Computed values

r²SCAN predicts that tungsten silicide (W₉Si) in No. 65 has a net magnetization of 0.0 μ_B/atom. r²SCAN predicts that MgIn₂Ga intermetallic in No. 11 has an atomic volume of 23 A^3/atom.